| crystal | case | theory | remark | result |
|---|---|---|---|---|
| the reaction Ru(PhEt)(chd)* → Ru(chd)* + PhEt* on Ru(10-15) | PhEt: ethylbenzene, chd: 1,3-cyclohexadiene | r2SCAN+rVV10//rev-vdW-DF2 | the same calculation in rev-vdW-DF2 missed its lab check; a bond is so stretched that an adsorbate may be little more than its pieces; the barrier may be too low, as DFT didn't follow the whole path | forward barrier E$_{a}$,fwd, referenced to the adsorbed reactant 0.16 eV |
| the reaction Al(CH3)2F* → Al(CH3)F* + CH3* on Mo(321) | - | optB88-vdW//rev-vdW-DF2 | the same calculation in rev-vdW-DF2 missed its lab check | forward barrier E$_{a}$,fwd, referenced to the adsorbed reactant 0.04 eV; transition-state energy referenced to the vapour-phase reactant -2.28 eV |